{"compound": "Cu2MgSiSe4", "space_group": "I-42m", "method": "HSE06 with spin-orbit coupling where it matters, averaged at 300 K, over all directions", "⟨m_h*⟩ (HSE06) [m0]": 0.84}
{"compound": "Ba8GdZrTi5TaO24", "space_group": "Cm", "method": "r2SCAN meta-GGA", "bulk modulus K [GPa]": 124}
{"compound": "InTa8B2Te8", "space_group": "Cm", "method": "r2SCAN meta-GGA", "magnetic moment per atom [μB per atom]": 0.0}
{"compound": "K2Pd6B3", "space_group": "P-3", "method": "r2SCAN meta-GGA", "formation energy [eV per atom]": 0.0}
{"compound": "Zr3Fe5Al", "space_group": "P6_3/mcm", "system": "transition: Curie", "method": "r2SCAN meta-GGA", "energy of the disordered local moment (DLM) state above the ordered state [meV per spin]": 263, "ratio of spin-disordered to spin-ordered local moment magnitude [%]": 99, "pressure change ΔP induced by magnetic disorder [GPa]": 0.0}
{"compound": "magnesium antimonide", "space_group": "P31m", "measured": "Mg3Sb2 (P-3m1): density 3.99 g/cm³", "method": "GGA-PBEsol", "crystallographic density D_x [g/cm3]": 3.37, "energy relative to competing phases [meV per atom]": 135}
{"compound": "Sb8Te", "space_group": "R3", "method": "r2SCAN+D4", "bulk modulus K [GPa]": 34}
{"compound": "ScMg2Si2", "space_group": "P4/mbm", "method": "r2SCAN meta-GGA", "formation energy [eV per atom]": -0.3}
{"compound": "K3SbH2", "space_group": "P4mm", "method": "r2SCAN+rVV10", "crystallographic density D_x [g/cm3]": 2.53, "crystal binding energy relative to isolated atoms [eV per atom]": 2.13}
{"compound": "(021) CaLa4O6 surface", "space_group": "C2/m", "method": "r2SCAN meta-GGA", "surface formation energy [J m-2]": 0.6}
{"compound": "(11-20) Pt2SbP7F24 surface", "space_group": "R3m", "method": "r2SCAN+rVV10", "surface formation energy [J m-2]": 0.1}
{"compound": "LiTiSi", "space_group": "P6_3/mmc", "method": "r2SCAN meta-GGA", "average volume per atom [Å3/atom]": 15}
{"compound": "(100) spinel manganese chromite surface", "method": "r2SCAN meta-GGA", "r²SCAN adsorption energy of H2O [eV]": -0.89}
{"compound": "MgCdSi2P4", "space_group": "Pc", "method": "HSE06 hybrid DFT", "theoretical bandgap [eV]": 2.5}
{"compound": "CuIrO4", "space_group": "Cmmm", "method": "r2SCAN meta-GGA", "crystallographic density D_x [g/cm3]": 8.65, "energy relative to competing phases [meV per atom]": 20, "crystal binding energy relative to isolated atoms [eV per atom]": 4.47, "D(E_F) [per eV per atom]": 0.30}
{"compound": "Cd2InAsTe2", "space_group": "Pmn21", "method": "r2SCAN+rVV10", "crystallographic density D_x [g/cm3]": 5.74, "energy relative to competing phases [meV per atom]": 23, "crystal binding energy relative to isolated atoms [eV per atom]": 2.66}